Crystal  Space group  Method  Remark  net magnetic moment μ [μ_B/atom]
orthorhombic Al2O2(CO3)  No. 55  r2SCAN+rVV10  -  0.0
rhombohedral MgSn2VO6  No. 146  r2SCAN+U  -  0.0
ScHf(CN2)2N  C2  HSE06+D3  -  0.0
orthorhombic YBiCoO6  No. 60  r2SCAN+U+rVV10  -  0.0
hexagonal ScSi3N5  No. 194  r²SCAN  -  0.0
ZrVZn  Pmma  r²SCAN  -  0.0
monoclinic InAl3O6  No. 15  r²SCAN  -  0.0
orthorhombic La2Co2S5  No. 55  r2SCAN+rVV10  -  0.0
tetragonal GdBeC2  No. 135  r²SCAN  the magnetic order is undecided  0.0
tetragonal NiPd6Ga  No. 123  r²SCAN  -  0.0
tetragonal CrFeGe  No. 139  r²SCAN  -  0.0
monoclinic CrGa4Ge  No. 12  r²SCAN  -  0.0
tetragonal GeTa2O7  No. 131  r2SCAN+rVV10  -  0.0
tetragonal CrRuAl3  No. 99  r²SCAN  -  0.0
hexagonal SrMn(CO3)2  No. 194  r2SCAN+U  -  0.0
tetragonal SrLaFeReO6  No. 123  r2SCAN+U  -  0.0
monoclinic Mg6Ni4Mn5O20  No. 5  r2SCAN+U  the magnetic order is undecided  0.2
trigonal ScAl35N36  No. 156  r²SCAN  -  0.0
monoclinic Ag2NbO3  No. 14  r²SCAN  -  0.0
Au2Al3Si5  I-42m  r²SCAN  -  0.0
rhombohedral BaSiF6  No. 166  r²SCAN  -  0.0
CuRh2Se4  Fd-3m  r²SCAN  -  0.0
monoclinic Ni3CuGe4  No. 6  r2SCAN+rVV10  -  0.0
orthorhombic YScO3  No. 73  r2SCAN+rVV10  -  0.0
orthorhombic Re2Si  No. 63  r²SCAN  -  0.0
orthorhombic Mn2Al9  No. 38  r²SCAN  -  0.0
monoclinic CuMgFeTiO5  No. 4  r2SCAN+U  -  0.0
monoclinic LiCrO2  No. 15  r2SCAN+U  -  0.0
orthorhombic AgTiO3  No. 65  HSE  -  0.0
AgBe2AlS4  Pc  r2SCANh  -  0.0
Cu6W4O15  C2/m  HSE  -  0.0
TiSnO2  R-3m  r2SCAN+U+rVV10  -  0.1